Computed values

AlCu₃La₄ [Pmm2] | r2SCAN | nearest neighbours (Cu–Cu): 2.65 Å | nearest neighbours (Cu–Al): 2.67 Å | nearest neighbours (La–Cu): 2.99 Å | nearest neighbours (La–Al): 3.18 Å